First-principles data

Calculations on Y8InS4 [I4/m, No. 87] with r²SCAN yield a shear modulus of 39 GPa and a Young's modulus of 99 GPa. With r²SCAN, we obtain for BaZn2Sn2 [P4/nmm, No. 129] a shear modulus of 26 GPa and a Young's modulus of 68 GPa. Calculations on Pr2Rh2Cu [Cmce, No. 64] with r²SCAN yield a shear modulus of 23 GPa and a Young's modulus of 64 GPa. With r²SCAN, we obtain for BaGa2SiS6 [P1, No. 1] a shear modulus of 20 GPa and a Young's modulus of 51 GPa. With r²SCAN, we obtain for ZnIn2GeN4 [I-42m, No. 121] a shear modulus of 72 GPa and a Young's modulus of 187 GPa. With r2SCAN+U, we obtain for Ag2CuP4O12 [C2/c, No. 15] a shear modulus of 23 GPa and a Young's modulus of 60 GPa. Calculations on BaZr2O5 [C2/m, No. 12] with r²SCAN yield a shear modulus of 54 GPa and a Young's modulus of 141 GPa. With r²SCAN, we obtain for Ca3ZnO4 [R-3c, No. 167] a shear modulus of 55 GPa and a Young's modulus of 141 GPa.